Simulation summary

DFT-PBEsol run on TiSnSi (C2/c, No. 15) finished: bulk modulus = 116 GPa
Boltzmann equation in r²SCAN run on SrZrO3 (Pnma) finished: share of the lattice thermal conductivity that is tunnelling between modes at 300 K by the Boltzmann equation in r2SCAN = 15.31 %, ratio of the best direction's lattice thermal conductivity to the worst's at 300 K by the Boltzmann equation in r2SCAN = 1.06, lattice thermal conductivity in r2SCAN at 300 K in the worst direction = 3.70 W/(m K), mean width of the phonons, as a share of their frequency, at 300 K by the Boltzmann equation in r2SCAN = 3.16 %, mean lattice thermal conductivity at 300 K by the Boltzmann equation in r2SCAN = 3.81 W/(m K) [measured: thermal conductivity = 0.0226 W/(cm K) (ceramic, 298.2 K, 88% dense)]
DFT (r2SCAN) run on CaLa2O4 (Cmce), (100) surface finished: ionization potential = 5.3 eV
DFT (r2SCAN) run on TaFe4Ir (F-43m) finished: volume = 13 Å³ per atom